Crystal & Space group & System & Functional & Remark & Result \\
\hline
Ba3RaPd2O6 & C2, No. 5 & - & GAM & - & cell volume per atom 19 Å^3/atom \\
Y2Se2Te & P-3m1, No. 164 & - & r2SCAN & - & D_calc 5.302 g/cm^3; mean NN distance 2.905 Å; length of lattice vector a 4.608 Å; c lattice constant 7.890 Å; Se-site bond length averaged over the 4 nearest neighbours 2.845 Å \\
V4FeCo5Al2 & I4/mmm, No. 139 & - & MACE-MPA-0 (machine-learned potential) & doubtful: it relaxed to a cell whose proportions differ from the given one's by over 8% & ΘD (elastic) 455.2 K \\
In10PN & P2/m, No. 10 & - & PET-OMAD-S (machine-learned potential) & - & shear modulus (VRH average) 10.92 GPa; polycrystalline Young's modulus (Hill) 30.34 GPa; νH 0.389; polycrystalline P-wave velocity 2.920 km s⁻¹; polycrystalline shear wave velocity 1.244 km s⁻¹; ΘD (elastic) 146.3 K \\
SrNi2Si2 & I4/mmm, No. 139 & - & PET-OMat-S (machine-learned potential) & - & lowest optical-branch frequency at the BZ center (negative for an imaginary mode) 116.8 cm^-1 \\
PdCaF6 & R-3, No. 148 & - & PBEsol & without LO-TO splitting & ω_max(Γ) 586 cm^-1 \\
phenacite-type Ge3N4 & - & 10 GPa & optB88-vdW & - & cell volume per atom 12 Å^3/atom \\
RuRh3 & Cmmm, No. 65 & - & r2SCAN & - & formation energy per atom 0.0 eV per atom \\
RbPS3 & Immm, No. 71 & - & MACE-MPA-0 (machine-learned potential) & - & formation energy per atom -0.7 eV per atom \\
Ga4SiGeS2 & I-4, No. 82 & - & r2SCAN & doubtful & mh* (harmonic average over directions) 0.384 m_0 \\
V4Ni & C2/m, No. 12 & +3% biaxial strain parallel to (001) & PBEsol & without LO-TO splitting & ω_max(Γ) 283 cm^-1 \\
TaZrC2 & Pmmn, No. 59 & - & r2SCAN & - & D_calc 10.23 g/cm^3; mean NN distance 2.252 Å; length of lattice vector a 3.230 Å; unit-cell parameter b 4.589 Å; c lattice constant 6.488 Å; Zr-site bond length averaged over the 6 nearest neighbours 2.325 Å \\
ordered Hf0.5Ti0.5O2 & P2_1/m, No. 11 & keeping the HfSnO4 lattice & DD-r2SCANH & - & calculated smallest direct gap 4.827 eV \\
In3Al4P4As3 & R3m & at 3 GPa & DD-r2SCANH & - & calculated energy gap 1.7 eV \\
Na4ZnAs2 & R-3m & -0.8% biaxial strain in the (0001) plane & PET-MAD-S 1.6 (machine-learned potential) & - & cell volume per atom 26 Å^3/atom \\
BSe & R-3m, No. 166 & - & PBEsol+D3 & without LO-TO splitting & ω_max(Γ) 1036 cm^-1 \\
ordered Sr0.5Ca0.5S3 & P-4, No. 81 & - & BEEF-vdW & - & shear modulus (VRH average) 15.21 GPa; polycrystalline Young's modulus (Hill) 39.84 GPa; maximum phonon frequency at Γ (simulation cell) 443.3 cm^-1; mixing energy relative to SrS3 and CaS3 in the P-421m structure 1.594 meV/atom; νH 0.310; polycrystalline P-wave velocity 4.318 km s⁻¹ \\
TiPt2S2Se4 & P3m1, No. 156 & - & revTPSS & - & N(E) within ~0.2 eV of EF 0.232 states/eV per atom \\
CaAgAs & I4/mmm, No. 139 & keeping the CaLiAs lattice & r2SCAN & - & lowest optical-branch frequency at the BZ center (negative for an imaginary mode) 72.91 cm^-1 \\
Ag5Li & Pmmm & - & MACE-MPA-0 (machine-learned potential) & - & formation energy per atom -0.1 eV per atom \\
CaS3 & Aea2 & on the lattice of SrS3 & r2SCAN & - & lowest optical-branch frequency at the BZ center (negative for an imaginary mode) -55.42 cm^-1 \\
TaNb2Cr2Mo & Cmmm, No. 65 & - & PBEsol+SOC & - & N(E) within ~0.2 eV of EF 0.802 states/eV per atom \\
LaPbO2Br & I4mm, No. 107 & +1% biaxial strain parallel to (001) & PBEsol & - & static k value 20 \\
LaIrZn & P-6m2, No. 187 & +0.8% uniaxial deformation along [1-100] & r2SCAN+SOC & - & cell volume per atom 22 Å^3/atom \\